Within rev-vdW-DF2, MoOCp adsorbed on Mo(110) is found to have a shortest Mo_ads–Mo_surf distance of 2.42 Å, a shortest C–Mo bond length between adsorbate and surface of 2.29 Å, a shortest H–Mo bond length between adsorbate and surface of 2.12 Å, a shortest O–Mo bond length between adsorbate and surface of 2.10 Å, a longest Mo–C bond in the adsorbed species of 2.40 Å and a longest intra-adsorbate C-C bond length of 1.51 Å.